Relaxed structures from a DFT study of these cases:
- a Si dangling bond (backed by three C) with N in place of the Si near the interface of SiO2 on 4H-SiC(11-20)
- a Si dangling bond (backed by three C) near the interface of SiO2 on 4H-SiC(11-20)

They can include metastable forms and reference structures, such as a clean host or a free molecule. Learned potentials proposed many of the starting structures, and made any amorphous part.

A periodic cell (C80H3NO57Si105), relaxed in r2SCAN:
246
Lattice="10.6618 0 0 0 10.0772 0 0.455 0.5969 26.1351" pbc="T T T"
Si 2.808 0.139 0.615
C 2.818 2.06 0.573
C 7.862 2.208 0.621
C 6.395 9.476 0.591
Si 8.046 0.238 0.737
Si 4.595 5.104 0.72
C 4.56 7.015 0.671
C 10.033 7.23 0.728
Si 6.329 7.583 0.673
Si 1.015 2.634 0.772
C 0.932 4.533 0.77
Si 9.911 5.351 0.772
C 1.084 9.51 0.75
N 6.419 2.799 0.937
C 6.366 4.372 0.876
Si 1.166 7.665 0.878
Si 5.479 0.184 2.109
C 5.607 2.142 2.097
Si 3.75 2.671 2.127
Si 0.118 0.176 2.213
Si 8.999 2.747 2.153
C 3.687 4.543 2.239
C 7.264 7.085 2.218
Si 3.73 7.703 2.246
Si 9.038 7.772 2.227
C 3.699 9.627 2.182
C 8.997 9.669 2.223
C 0.11 2.059 2.259
C 9.042 4.63 2.278
Si 1.918 5.164 2.277
Si 7.26 5.191 2.324
C 1.985 7.038 2.363
Si 2.817 0.167 3.733
C 2.843 2.057 3.704
C 8.15 2.097 3.735
C 6.359 9.634 3.702
Si 8.134 0.205 3.763
Si 1.036 2.682 3.776
Si 6.378 2.695 3.758
C 1.031 4.564 3.812
C 6.36 4.576 3.83
Si 4.587 5.196 3.779
Si 9.925 5.221 3.807
C 4.615 7.098 3.774
C 9.92 7.124 3.778
Si 1.042 7.726 3.817
Si 6.379 7.737 3.756
C 1.035 9.616 3.751
Si 0.146 0.173 5.301
Si 5.471 0.17 5.271
C 0.154 2.064 5.316
C 5.476 2.061 5.288
Si 3.701 2.685 5.277
Si 9.037 2.701 5.293
C 3.698 4.575 5.314
C 9.033 4.588 5.332
Si 1.924 5.205 5.334
Si 7.255 5.216 5.34
C 1.928 7.102 5.343
C 7.26 7.115 5.304
Si 3.706 7.725 5.306
Si 9.032 7.741 5.313
C 3.696 9.613 5.284
C 9.024 9.631 5.297
Si 2.809 0.17 6.83
Si 8.139 0.178 6.838
C 2.811 2.064 6.822
C 8.142 2.072 6.834
Si 6.363 2.69 6.84
C 4.593 7.103 6.84
Si 6.367 7.734 6.84
C 1.031 9.619 6.845
C 6.36 9.622 6.822
Si 1.034 2.69 6.858
C 1.035 4.578 6.869
C 6.364 4.58 6.866
Si 4.589 5.208 6.852
Si 9.922 5.215 6.863
C 9.922 7.111 6.852
Si 1.038 7.731 6.866
C 5.472 2.067 8.383
C 10.801 2.069 8.401
Si 3.693 2.688 8.369
Si 9.025 2.694 8.384
C 3.7 4.576 8.389
C 9.032 4.582 8.393
Si 1.926 5.21 8.403
Si 7.256 5.211 8.398
C 1.928 7.106 8.399
C 7.258 7.107 8.378
Si 3.704 7.727 8.375
Si 9.033 7.733 8.387
C 3.694 9.616 8.373
C 9.023 9.622 8.379
Si 5.471 10.249 8.371
Si 10.801 10.252 8.387
C 2.799 2.061 9.9
C 8.13 2.068 9.923
Si 1.024 2.692 9.949
Si 6.354 2.69 9.934
C 1.039 4.58 9.944
C 6.369 4.578 9.936
Si 4.593 5.206 9.927
Si 9.925 5.212 9.925
C 4.599 7.1 9.902
C 9.93 7.107 9.922
Si 1.04 7.732 9.933
Si 6.374 7.731 9.915
C 1.022 9.624 9.931
C 6.354 9.62 9.915
Si 2.801 10.245 9.915
Si 8.132 10.25 9.918
Si 3.677 2.681 11.435
C 7.286 7.107 11.445
Si 3.712 7.715 11.432
C 5.454 2.068 11.479
C 10.783 2.083 11.511
Si 9.012 2.694 11.463
C 3.704 4.564 11.464
C 9.043 4.582 11.459
Si 1.938 5.212 11.481
Si 7.265 5.209 11.468
C 1.936 7.106 11.464
Si 9.058 7.738 11.462
C 3.686 9.605 11.456
C 9.015 9.624 11.456
Si 5.451 10.253 11.456
Si 10.791 10.26 11.476
C 2.744 2.036 12.916
C 4.655 7.038 12.906
C 8.092 2.049 12.995
Si 6.338 2.689 13.04
C 6.385 4.573 13.024
Si 4.604 5.16 13.01
Si 9.956 5.233 12.976
C 9.959 7.116 13.008
Si 1.079 7.745 13.018
Si 6.39 7.74 12.959
C 1.006 9.621 13.013
C 6.312 9.631 12.991
Si 2.772 10.234 12.993
Si 8.091 10.229 12.99
Si 1.026 2.727 13.065
C 1.088 4.624 13.055
Si 3.574 2.594 14.443
Si 8.98 2.733 14.444
Si 3.861 7.681 14.405
C 9.042 4.612 14.485
Si 7.29 5.301 14.505
C 2.079 7.207 14.541
C 7.266 7.161 14.509
Si 9.026 7.704 14.535
C 3.726 9.523 14.487
C 8.994 9.559 14.472
Si 10.704 10.219 14.517
C 5.362 2.039 14.569
C 10.725 2.038 14.589
C 3.73 4.498 14.596
Si 1.997 5.326 14.607
Si 5.455 10.221 14.586
H 8.502 9.938 15.376
H 2.874 2.079 15.635
O 4.761 7.26 15.742
O 0.965 5.055 15.836
O 3.065 9.478 15.816
O 6.204 9.465 15.843
O 5.475 2.692 15.885
O 6.438 5.007 15.87
Si 10.019 5.312 15.924
O 9.706 6.923 15.861
O 0.566 9.468 15.871
O 8.451 2.339 15.964
O 0.34 2.43 15.999
Si 4.99 4.283 15.999
Si 6.297 7.817 15.982
Si 1.788 8.407 15.972
Si 9.683 2.8 16.946
O 9.602 4.42 17.227
O 4.349 4.608 17.434
O 6.934 7.478 17.44
O 1.655 7.61 17.362
O 9.674 2.047 18.34
Si 7.153 8.108 18.931
Si 4.527 4.274 18.998
Si 1.716 7.798 18.964
O 8.594 8.863 18.989
O 3.289 8.058 19.237
O 5.846 9.044 19.16
O 3.955 2.815 19.301
O 6.091 4.31 19.377
O 0.612 8.919 19.365
O 3.735 10.442 19.71
Si 9.296 2.104 19.907
O 3.722 5.325 19.898
O 1.382 6.478 19.853
Si 4.406 9.016 19.89
Si 9.817 9.205 20.017
O 7.742 2.434 20.131
O 7.185 7.064 20.158
Si 3.274 1.758 20.286
O 1.677 1.971 20.271
O 9.667 0.659 20.479
O 10.14 3.21 20.723
Si 6.863 3.675 20.652
Si 2.442 5.694 20.807
Si 0.953 2.97 21.319
O 7.741 4.839 21.328
O 1.72 4.388 21.408
O 9.706 8.402 21.407
O 4.607 8.604 21.436
Si 7.17 6.32 21.596
O 5.814 3.211 21.766
O 3.66 1.861 21.852
O 3.005 6.586 22.043
O 5.649 6.303 22.166
Si 4.41 7.321 22.399
Si 4.985 2.202 22.692
O 8.1 6.979 22.742
O 0.936 2.289 22.797
Si 8.958 8.341 22.83
O 5.83 0.868 22.968
O 7.941 9.549 23.152
Si 7.118 0.631 23.915
O 7.973 2.006 23.936
O 4.424 7.84 23.925
O 10.09 8.306 23.991
O 4.603 2.878 24.099
O 9.949 3.692 24.108
Si 0.788 3.095 24.191
O 2.2 3.941 24.342
O 7.512 4.536 24.427
Si 8.515 3.269 24.783
Si 3.629 3.63 25.123
Si 3.969 8.299 25.391
Si 10.284 9.023 25.417
O 6.433 10.445 25.382
O 4.301 5.061 25.534
Si 7.742 5.689 25.548
O 7.398 7.301 25.518
O 0.984 9.949 25.514
O 3.875 9.939 25.495
O 9.172 10.213 25.548
O 0.702 2.439 25.678
O 9.362 5.616 25.682
O 2.47 7.716 25.706
H 1.916 5.52 26.033

A periodic cell (C80H3NO57Si105, charge -1, net moment 1 μB), relaxed in r2SCAN:
246
Lattice="10.6618 0 0 0 10.0772 0 0.455 0.5969 26.1351" pbc="T T T"
C 8.315 2.026 0.497
Si 2.793 0.164 0.617
C 2.831 2.084 0.597
C 6.42 9.511 0.586
Si 8.141 0.227 0.691
Si 4.538 5.18 0.74
C 4.534 7.075 0.677
C 10.046 7.189 0.741
Si 6.328 7.601 0.661
Si 1.023 2.617 0.777
C 0.916 4.517 0.778
Si 9.891 5.322 0.79
C 1.075 9.505 0.753
N 5.939 2.941 0.903
C 6.248 4.418 0.919
Si 1.163 7.663 0.885
Si 5.476 0.232 2.076
C 5.516 2.209 2.139
Si 9.006 2.691 2.078
Si 0.114 0.17 2.219
Si 3.697 2.695 2.174
C 7.257 7.08 2.214
Si 9.037 7.756 2.226
C 9.01 9.633 2.228
C 3.689 9.65 2.185
C 0.134 2.048 2.279
C 3.65 4.568 2.258
C 9.017 4.596 2.281
Si 1.889 5.169 2.288
Si 7.236 5.183 2.325
Si 3.715 7.735 2.25
C 1.976 7.044 2.374
Si 2.805 0.178 3.735
Si 8.126 0.202 3.737
C 2.808 2.067 3.744
C 8.144 2.089 3.716
Si 6.371 7.749 3.74
C 6.346 9.649 3.688
Si 1.019 2.679 3.789
Si 6.372 2.708 3.752
C 1.008 4.563 3.825
C 6.343 4.587 3.844
Si 4.569 5.209 3.782
Si 9.9 5.202 3.802
C 4.605 7.111 3.777
C 9.91 7.106 3.784
Si 1.028 7.724 3.819
C 1.031 9.611 3.763
Si 0.134 0.172 5.299
Si 5.466 0.177 5.258
C 0.132 2.063 5.329
C 5.468 2.067 5.293
Si 3.691 2.689 5.283
Si 9.017 2.694 5.277
C 3.684 4.581 5.324
C 9.013 4.583 5.34
Si 1.909 5.207 5.335
Si 7.241 5.222 5.34
C 1.92 7.103 5.349
C 7.247 7.122 5.304
Si 3.697 7.732 5.304
Si 9.022 7.74 5.306
C 3.69 9.62 5.288
C 9.013 9.63 5.295
Si 2.8 0.173 6.827
Si 8.129 0.177 6.829
C 2.799 2.067 6.834
C 8.128 2.071 6.836
Si 6.352 2.691 6.837
C 4.583 7.107 6.844
Si 6.357 7.738 6.834
C 6.35 9.624 6.822
Si 1.019 2.689 6.857
C 1.021 4.578 6.876
C 6.352 4.583 6.873
Si 4.577 5.211 6.852
Si 9.908 5.213 6.858
C 9.912 7.11 6.854
Si 1.027 7.731 6.864
C 1.021 9.62 6.85
C 5.46 2.068 8.388
C 10.789 2.069 8.408
Si 3.682 2.689 8.37
Si 9.012 2.693 8.379
C 3.689 4.578 8.395
C 9.02 4.582 8.397
Si 1.914 5.21 8.402
Si 7.244 5.212 8.395
C 1.918 7.106 8.402
C 7.248 7.109 8.38
Si 3.694 7.728 8.373
Si 9.024 7.733 8.382
C 3.685 9.617 8.376
C 9.013 9.622 8.38
Si 5.461 10.251 8.366
Si 10.791 10.252 8.385
C 2.788 2.061 9.906
C 8.12 2.068 9.926
Si 1.013 2.691 9.948
Si 6.344 2.689 9.932
C 1.028 4.579 9.948
C 6.359 4.579 9.94
Si 4.583 5.206 9.927
Si 9.915 5.211 9.923
C 4.59 7.1 9.904
C 9.921 7.107 9.924
Si 1.031 7.732 9.931
Si 6.365 7.731 9.911
C 1.012 9.624 9.934
C 6.345 9.621 9.916
Si 2.792 10.245 9.913
Si 8.123 10.25 9.914
Si 3.667 2.681 11.436
C 7.278 7.106 11.446
Si 3.703 7.714 11.431
C 5.444 2.068 11.483
C 10.773 2.082 11.516
Si 9.002 2.693 11.462
C 3.695 4.563 11.468
C 9.033 4.581 11.461
Si 1.928 5.211 11.481
Si 7.255 5.209 11.467
C 1.928 7.105 11.466
Si 9.049 7.737 11.46
C 3.677 9.604 11.458
C 9.006 9.624 11.457
Si 5.443 10.252 11.453
Si 10.782 10.259 11.475
C 2.735 2.035 12.92
C 4.647 7.036 12.907
C 8.083 2.048 12.998
Si 6.329 2.688 13.039
C 6.377 4.571 13.026
Si 4.596 5.159 13.01
Si 9.948 5.232 12.975
C 9.952 7.115 13.009
Si 1.072 7.744 13.016
Si 6.383 7.739 12.957
C 0.998 9.62 13.015
C 6.304 9.63 12.991
Si 2.765 10.233 12.992
Si 8.084 10.227 12.989
Si 1.017 2.725 13.066
C 1.08 4.623 13.057
Si 3.566 2.593 14.445
Si 8.971 2.731 14.445
Si 3.856 7.679 14.405
C 9.034 4.611 14.485
Si 7.283 5.299 14.504
C 2.073 7.206 14.541
C 7.259 7.16 14.507
Si 9.019 7.701 14.534
C 3.72 9.521 14.486
C 8.986 9.557 14.473
Si 10.696 10.216 14.518
C 5.354 2.038 14.569
C 10.716 2.036 14.592
C 3.723 4.497 14.6
Si 1.99 5.325 14.608
Si 5.448 10.219 14.584
H 8.494 9.936 15.377
H 2.869 2.079 15.639
O 4.756 7.261 15.744
O 0.958 5.054 15.837
O 3.058 9.479 15.813
O 6.198 9.464 15.842
O 5.471 2.689 15.885
O 6.432 5.005 15.869
Si 10.011 5.31 15.924
O 9.698 6.921 15.861
O 0.559 9.465 15.872
O 8.442 2.338 15.965
O 0.33 2.428 16.002
Si 4.985 4.28 16.003
Si 6.294 7.816 15.982
Si 1.783 8.406 15.97
Si 9.673 2.796 16.951
O 9.595 4.418 17.227
O 4.353 4.602 17.44
O 6.942 7.474 17.434
O 1.663 7.606 17.358
O 9.662 2.044 18.342
Si 7.169 8.099 18.93
Si 4.55 4.295 19.01
Si 1.734 7.816 18.959
O 8.612 8.85 18.98
O 3.301 8.11 19.216
O 5.87 9.042 19.151
O 3.94 2.863 19.349
O 0.624 8.932 19.346
O 6.12 4.295 19.36
O 3.813 10.483 19.701
O 1.416 6.497 19.848
Si 9.309 2.1 19.919
O 3.777 5.39 19.887
Si 4.434 9.036 19.888
Si 9.831 9.197 20.016
O 7.757 2.43 20.157
O 7.191 7.054 20.152
Si 3.311 1.766 20.327
O 1.709 1.935 20.293
O 9.676 0.65 20.477
O 10.176 3.206 20.704
Si 6.873 3.676 20.659
Si 2.481 5.711 20.798
Si 0.987 2.967 21.313
O 1.772 4.381 21.349
O 7.752 4.842 21.321
O 9.738 8.376 21.39
O 4.62 8.612 21.429
Si 7.183 6.32 21.602
O 5.798 3.245 21.757
O 3.705 1.836 21.888
O 3.023 6.598 22.043
O 5.665 6.323 22.178
Si 4.424 7.34 22.412
Si 5.031 2.218 22.727
O 8.129 6.963 22.732
O 0.987 2.313 22.79
Si 8.998 8.318 22.826
O 5.929 0.916 22.964
O 7.982 9.531 23.114
Si 7.213 0.636 23.923
O 8.123 1.968 23.938
O 4.419 7.879 23.925
O 10.15 8.233 23.962
O 4.642 2.901 24.123
O 10.032 3.744 24.118
Si 0.859 3.132 24.183
O 2.265 3.989 24.313
O 7.553 4.444 24.49
Si 8.637 3.216 24.864
Si 3.666 3.663 25.149
Si 3.959 8.344 25.395
Si 10.29 8.934 25.411
O 6.463 10.439 25.359
O 4.28 5.126 25.54
O 7.358 7.264 25.521
O 0.939 9.934 25.534
O 3.859 9.983 25.479
O 9.093 10.002 25.523
O 0.851 2.404 25.625
Si 7.69 5.634 25.582
O 9.314 5.61 25.726
O 2.468 7.734 25.703
H 1.895 5.512 26.041

A periodic cell (C80H3NO57Si105, charge +1, net moment 1 μB), relaxed in HSE06:
246
Lattice="10.6618 0 0 0 10.0772 0 0.455 0.5969 26.1351" pbc="T T T"
Si 2.806 0.127 0.626
C 2.822 2.053 0.582
C 7.818 2.206 0.639
C 6.391 9.461 0.594
Si 4.575 5.097 0.749
C 4.554 7 0.682
C 10.032 7.228 0.739
Si 6.319 7.565 0.688
Si 8.042 0.207 0.77
Si 1.018 2.633 0.774
C 0.937 4.531 0.787
Si 9.921 5.352 0.789
C 1.077 9.507 0.754
C 6.37 4.326 0.896
Si 1.167 7.663 0.893
N 6.509 2.831 1.089
Si 5.491 0.152 2.118
C 5.623 2.14 2.068
Si 3.732 2.676 2.138
Si 0.122 0.164 2.222
Si 9.018 2.747 2.205
C 7.262 7.073 2.225
Si 9.044 7.763 2.241
C 3.706 9.629 2.19
C 8.998 9.662 2.244
C 0.106 2.05 2.259
C 3.683 4.538 2.26
C 9.044 4.623 2.29
Si 1.913 5.164 2.295
Si 3.73 7.697 2.257
Si 7.276 5.195 2.362
C 1.987 7.036 2.376
Si 2.817 0.16 3.744
C 2.844 2.052 3.705
C 8.145 2.088 3.744
C 6.362 9.629 3.707
Si 8.136 0.192 3.783
Si 1.034 2.678 3.786
Si 6.387 2.701 3.8
C 1.03 4.559 3.821
C 6.356 4.57 3.835
Si 4.58 5.197 3.799
Si 9.93 5.22 3.828
C 4.616 7.094 3.782
C 9.921 7.119 3.785
Si 1.044 7.722 3.83
Si 6.377 7.729 3.771
C 1.036 9.613 3.755
Si 0.147 0.167 5.311
Si 5.467 0.16 5.28
C 0.152 2.058 5.316
C 5.468 2.053 5.284
Si 3.693 2.683 5.287
Si 9.04 2.697 5.313
C 3.696 4.571 5.321
C 9.03 4.583 5.336
Si 1.923 5.203 5.348
C 1.928 7.098 5.348
C 7.261 7.111 5.308
Si 3.703 7.721 5.317
Si 9.034 7.736 5.325
C 3.695 9.609 5.286
C 9.025 9.626 5.304
Si 7.257 5.216 5.358
Si 2.806 0.165 6.837
Si 8.137 0.172 6.847
C 2.807 2.06 6.82
C 8.138 2.067 6.834
Si 6.362 2.687 6.848
C 4.593 7.099 6.84
Si 6.365 7.73 6.848
C 1.03 9.615 6.845
C 6.359 9.618 6.82
Si 1.031 2.686 6.865
C 1.033 4.574 6.871
C 6.362 4.575 6.866
Si 4.587 5.206 6.862
Si 9.923 5.212 6.873
C 9.923 7.107 6.852
Si 1.037 7.727 6.874
C 5.467 2.062 8.375
C 10.797 2.065 8.396
Si 3.69 2.685 8.371
Si 9.023 2.691 8.389
C 3.698 4.573 8.387
C 9.029 4.578 8.39
Si 1.925 5.207 8.409
Si 7.255 5.209 8.402
C 1.928 7.102 8.396
C 7.258 7.104 8.374
Si 3.702 7.724 8.379
Si 9.032 7.73 8.391
C 3.692 9.613 8.369
C 9.022 9.618 8.376
Si 5.467 10.245 8.373
Si 10.798 10.249 8.39
C 2.795 2.057 9.891
C 8.126 2.065 9.916
Si 1.021 2.689 9.948
Si 6.351 2.687 9.931
C 1.036 4.576 9.938
C 6.367 4.575 9.929
Si 4.592 5.204 9.927
Si 9.925 5.21 9.925
C 4.599 7.097 9.895
C 9.93 7.104 9.915
Si 1.039 7.73 9.933
Si 6.372 7.728 9.914
C 1.02 9.621 9.923
C 6.352 9.618 9.907
Si 2.797 10.242 9.914
Si 8.129 10.248 9.916
Si 3.674 2.68 11.427
C 9.04 4.579 11.449
C 7.287 7.105 11.435
Si 3.71 7.713 11.426
C 3.684 9.603 11.445
C 9.013 9.622 11.444
Si 5.447 10.252 11.447
C 5.449 2.066 11.466
C 10.778 2.08 11.501
Si 9.008 2.691 11.458
C 3.702 4.562 11.454
Si 1.937 5.21 11.476
Si 7.263 5.208 11.463
C 1.936 7.104 11.455
Si 9.057 7.736 11.456
Si 10.787 10.258 11.469
C 2.738 2.034 12.899
C 4.655 7.036 12.891
Si 6.388 7.74 12.948
C 8.088 2.047 12.982
Si 6.334 2.687 13.028
C 1.086 4.622 13.042
C 6.383 4.571 13.01
Si 4.603 5.159 13.001
Si 9.956 5.232 12.964
C 9.96 7.114 12.994
Si 1.079 7.745 13.008
C 1.004 9.621 12.998
C 6.309 9.631 12.976
Si 2.769 10.233 12.982
Si 8.088 10.227 12.978
Si 1.022 2.725 13.055
Si 3.573 2.595 14.424
Si 8.981 2.733 14.429
Si 3.863 7.685 14.39
C 9.04 4.612 14.467
Si 7.289 5.303 14.49
C 2.081 7.21 14.527
C 7.265 7.163 14.493
Si 9.025 7.703 14.519
C 3.718 9.527 14.477
C 8.991 9.559 14.455
Si 10.7 10.22 14.499
C 5.36 2.043 14.552
C 10.726 2.04 14.579
C 3.728 4.498 14.578
Si 1.998 5.329 14.591
Si 5.448 10.224 14.568
H 8.498 9.937 15.358
H 2.877 2.081 15.618
O 4.762 7.269 15.723
O 5.479 2.692 15.847
O 6.432 5.011 15.848
O 0.965 5.063 15.815
O 9.703 6.923 15.839
O 0.565 9.468 15.847
O 3.062 9.483 15.784
O 6.204 9.469 15.818
O 8.46 2.341 15.949
Si 10.021 5.316 15.902
O 0.34 2.44 15.963
Si 4.992 4.278 15.978
Si 6.295 7.825 15.964
Si 1.788 8.415 15.955
Si 9.693 2.81 16.921
O 9.608 4.426 17.203
O 4.358 4.592 17.415
O 6.926 7.498 17.426
O 1.662 7.638 17.355
O 9.696 2.069 18.32
Si 7.141 8.115 18.919
Si 4.514 4.287 18.982
Si 1.698 7.818 18.955
O 8.575 8.875 18.992
O 5.829 9.034 19.166
O 3.944 2.834 19.305
O 3.261 8.086 19.258
O 6.067 4.332 19.394
O 0.587 8.929 19.355
O 3.754 10.466 19.715
O 1.363 6.499 19.844
Si 9.3 2.127 19.878
O 3.695 5.344 19.859
Si 4.394 9.028 19.895
Si 9.8 9.227 20.007
O 7.749 2.472 20.096
O 7.186 7.068 20.143
Si 3.278 1.774 20.288
O 1.683 1.977 20.287
O 9.65 0.681 20.456
Si 6.864 3.692 20.642
O 10.141 3.22 20.713
Si 2.43 5.713 20.782
Si 0.953 2.992 21.306
O 7.733 4.856 21.331
O 1.715 4.409 21.396
O 9.702 8.449 21.416
O 4.589 8.625 21.447
Si 7.167 6.339 21.58
O 5.853 3.201 21.782
O 3.672 1.881 21.854
O 3.006 6.588 22.026
O 5.652 6.333 22.163
Si 4.4 7.331 22.388
Si 4.993 2.213 22.691
O 8.099 6.996 22.73
O 0.934 2.326 22.797
Si 8.956 8.354 22.828
O 5.828 0.881 23.005
O 7.935 9.548 23.195
Si 7.113 0.63 23.936
O 4.402 7.827 23.929
O 7.985 1.995 23.979
O 10.077 8.314 24.005
O 4.604 2.889 24.104
O 9.951 3.701 24.136
Si 0.796 3.107 24.192
O 2.197 3.959 24.368
O 7.503 4.529 24.453
Si 8.52 3.276 24.774
Si 3.626 3.629 25.125
Si 3.957 8.285 25.391
Si 10.287 9.026 25.425
O 6.441 10.461 25.416
O 7.379 7.259 25.549
O 0.986 9.946 25.537
O 3.877 9.922 25.517
O 4.32 5.043 25.56
Si 7.761 5.673 25.567
O 9.184 10.224 25.581
O 0.71 2.445 25.679
O 9.369 5.596 25.709
O 2.463 7.708 25.725
H 1.916 5.522 26.049

A periodic cell (C80H3NO57Si105), relaxed in HSE06:
246
Lattice="10.6618 0 0 0 10.0772 0 0.455 0.5969 26.1351" pbc="T T T"
Si 2.802 0.129 0.631
C 2.821 2.052 0.586
C 6.391 9.47 0.603
C 7.85 2.208 0.652
Si 4.599 5.093 0.741
C 4.558 7.005 0.683
C 10.032 7.224 0.745
Si 6.327 7.574 0.693
Si 8.04 0.233 0.761
Si 1.02 2.629 0.787
C 0.933 4.528 0.79
Si 9.911 5.346 0.797
C 1.075 9.504 0.758
C 6.368 4.349 0.904
Si 1.165 7.66 0.897
N 6.44 2.801 0.986
Si 5.479 0.178 2.12
C 5.615 2.139 2.105
Si 3.754 2.662 2.138
Si 0.118 0.169 2.224
Si 8.998 2.74 2.171
C 7.265 7.078 2.234
Si 9.038 7.767 2.242
C 3.699 9.621 2.194
C 8.997 9.663 2.239
C 0.109 2.052 2.269
C 3.688 4.534 2.256
C 9.043 4.623 2.298
Si 1.92 5.157 2.293
Si 7.261 5.185 2.345
Si 3.73 7.696 2.256
C 1.987 7.031 2.379
Si 2.816 0.161 3.742
C 2.843 2.05 3.711
C 8.149 2.091 3.748
C 6.358 9.63 3.71
Si 8.132 0.2 3.775
Si 1.036 2.675 3.784
Si 6.376 2.688 3.77
C 1.032 4.558 3.824
C 6.359 4.57 3.844
Si 4.588 5.191 3.791
Si 9.927 5.216 3.821
C 4.617 7.092 3.783
C 9.922 7.118 3.789
Si 1.042 7.72 3.827
Si 6.38 7.732 3.767
C 1.035 9.61 3.759
Si 0.145 0.168 5.306
Si 5.47 0.165 5.276
C 0.152 2.058 5.322
C 5.473 2.056 5.295
Si 3.7 2.68 5.282
Si 9.037 2.696 5.3
C 3.697 4.57 5.322
C 9.033 4.583 5.341
Si 1.926 5.201 5.342
Si 7.256 5.212 5.349
C 1.93 7.097 5.35
C 7.262 7.11 5.311
Si 3.706 7.72 5.311
Si 9.033 7.736 5.321
C 3.696 9.608 5.289
C 9.024 9.626 5.304
Si 2.808 0.166 6.831
Si 8.137 0.174 6.84
C 2.808 2.06 6.824
C 8.14 2.067 6.837
Si 6.362 2.686 6.843
C 4.595 7.099 6.842
Si 6.368 7.729 6.843
C 1.031 9.615 6.847
C 6.36 9.618 6.824
Si 1.032 2.685 6.86
C 1.035 4.574 6.873
C 6.364 4.575 6.871
Si 4.59 5.204 6.855
Si 9.924 5.211 6.867
C 9.925 7.107 6.855
Si 1.038 7.727 6.869
C 5.469 2.063 8.381
C 10.798 2.065 8.4
Si 3.692 2.684 8.366
Si 9.023 2.691 8.383
C 3.7 4.573 8.388
C 9.031 4.579 8.393
Si 1.927 5.207 8.403
Si 7.256 5.208 8.398
C 1.93 7.102 8.398
C 7.26 7.104 8.377
Si 3.705 7.724 8.373
Si 9.034 7.73 8.386
C 3.694 9.612 8.37
C 9.023 9.619 8.377
Si 5.469 10.246 8.368
Si 10.8 10.249 8.385
C 2.796 2.058 9.893
C 8.127 2.065 9.918
Si 1.022 2.689 9.944
Si 6.352 2.687 9.928
C 1.038 4.577 9.94
C 6.369 4.576 9.932
Si 4.594 5.204 9.923
Si 9.926 5.21 9.921
C 4.601 7.097 9.896
C 9.932 7.104 9.917
Si 1.041 7.73 9.928
Si 6.374 7.728 9.91
C 1.021 9.622 9.925
C 6.354 9.618 9.909
Si 2.799 10.242 9.909
Si 8.13 10.248 9.912
Si 3.675 2.68 11.425
C 7.289 7.105 11.437
Si 3.712 7.713 11.423
C 3.685 9.603 11.447
C 9.014 9.623 11.445
Si 5.449 10.252 11.444
C 5.451 2.067 11.469
C 10.779 2.081 11.503
Si 9.009 2.692 11.455
C 3.704 4.562 11.455
C 9.042 4.58 11.45
Si 1.938 5.21 11.473
Si 7.265 5.208 11.46
C 1.938 7.104 11.456
Si 9.059 7.736 11.453
Si 10.789 10.259 11.465
C 2.74 2.035 12.901
C 4.657 7.037 12.892
Si 6.391 7.741 12.946
C 8.089 2.048 12.984
Si 6.335 2.687 13.026
C 1.088 4.623 13.043
C 6.385 4.571 13.012
Si 4.605 5.159 12.998
Si 9.957 5.233 12.962
C 9.962 7.115 12.995
Si 1.081 7.745 13.005
C 1.005 9.621 12.998
C 6.31 9.631 12.976
Si 2.771 10.233 12.979
Si 8.089 10.228 12.976
Si 1.022 2.724 13.053
Si 3.574 2.597 14.422
Si 8.982 2.734 14.429
Si 3.865 7.686 14.388
C 9.041 4.614 14.467
Si 7.289 5.304 14.489
C 2.083 7.21 14.527
C 7.266 7.164 14.495
Si 9.027 7.703 14.516
C 3.719 9.527 14.477
C 8.993 9.559 14.455
Si 10.702 10.22 14.497
C 5.362 2.044 14.553
C 10.727 2.041 14.581
C 3.73 4.499 14.579
Si 1.999 5.33 14.589
Si 5.449 10.224 14.565
H 8.5 9.937 15.358
H 2.882 2.085 15.62
O 4.763 7.272 15.724
O 5.481 2.693 15.848
O 6.433 5.012 15.85
O 0.966 5.064 15.815
O 9.704 6.924 15.839
O 0.566 9.469 15.847
O 3.062 9.484 15.784
O 6.204 9.472 15.818
Si 10.022 5.318 15.9
O 8.462 2.344 15.951
O 0.34 2.44 15.967
Si 4.993 4.279 15.979
Si 6.296 7.828 15.964
Si 1.789 8.415 15.954
Si 9.693 2.813 16.924
O 9.61 4.43 17.203
O 4.358 4.59 17.416
O 6.927 7.503 17.427
O 1.661 7.637 17.353
O 9.694 2.076 18.324
Si 7.138 8.116 18.924
Si 4.515 4.282 18.985
Si 1.698 7.815 18.955
O 8.573 8.875 18.997
O 5.827 9.036 19.166
O 3.931 2.834 19.303
O 3.261 8.087 19.252
O 6.069 4.317 19.387
O 0.584 8.923 19.352
O 3.747 10.466 19.703
O 1.368 6.492 19.838
Si 9.304 2.13 19.886
O 3.702 5.347 19.859
Si 4.39 9.03 19.896
Si 9.8 9.223 20.015
O 7.753 2.472 20.102
O 7.178 7.062 20.139
Si 3.275 1.77 20.293
O 1.68 1.972 20.295
O 9.656 0.681 20.452
Si 6.861 3.689 20.649
O 10.148 3.222 20.716
Si 2.435 5.71 20.783
Si 0.956 2.988 21.322
O 7.726 4.858 21.328
O 1.724 4.404 21.389
O 9.706 8.447 21.419
O 4.582 8.629 21.446
Si 7.162 6.341 21.586
O 5.838 3.199 21.773
O 3.677 1.867 21.852
O 3.003 6.594 22.021
O 5.644 6.339 22.158
Si 4.395 7.338 22.398
Si 4.992 2.21 22.701
O 8.095 7.005 22.722
O 0.937 2.326 22.806
Si 8.956 8.362 22.838
O 5.831 0.88 23.004
O 7.939 9.562 23.177
Si 7.118 0.636 23.947
O 4.395 7.835 23.93
O 7.975 2.005 23.978
O 10.08 8.313 24.005
O 4.589 2.894 24.096
O 9.946 3.688 24.145
Si 0.789 3.106 24.21
O 2.194 3.955 24.37
O 7.515 4.531 24.459
Si 8.515 3.267 24.821
Si 3.625 3.631 25.138
Si 3.961 8.289 25.405
Si 10.278 9.019 25.436
O 6.438 10.437 25.41
O 7.394 7.281 25.548
O 0.977 9.943 25.543
O 3.871 9.926 25.516
O 4.304 5.052 25.559
Si 7.742 5.676 25.584
O 9.169 10.207 25.576
O 0.715 2.436 25.689
O 9.36 5.604 25.714
O 2.464 7.71 25.727
H 1.914 5.517 26.053
